DFT results

Formula & Method & Remark & Energy change on moving the defect from bulk NiSi2 to the boundary (negative if energetically favourable) [eV] \\
\hline
diffusion of the Si self-interstitial along the Σ5 (210)[001] symmetric tilt grain boundary in fluorite NiSi2 & r²SCAN & not checked against measurements; the defect's lowest form includes an antisite, and might come apart & -3.88 \\